Simulation summary

Task: estimate the r2SCAN meta-GGA result for Cl substituting for Al at the (101)[010] symmetric tilt grain boundary in θ-CuAl2 (4.34 solute atoms per nm²) (remark: a lower structure of the clean boundary exists).
Answer: smallest distance between an chlorine atom and any aluminum atom 2.46 Å, smallest distance between an chlorine atom and any copper atom 2.78 Å, Bader charge of the Cl solute -1.04 e and expansion normal to the boundary relative to the clean boundary 0.26 Å

Task: estimate the r2SCAN meta-GGA result for a Ga atom (bonded to 4 O; 2.30 Å from the defect) at interstitial H (charge +1; as a hydroxyl; nearest metals Ga at 2.3 Å, In at 2.6 Å, In at 2.8 Å, In at 3.0 Å and In at 3.0 Å) in amorphous In-Ga mixed oxide with a molar In-to-Ga ratio of 3:1 (remark: such values missed their lab check; a learned potential made the glass).
Answer: ⁷¹Ga quadrupolar coupling constant C_Q 26.1 MHz and ηQ 0.22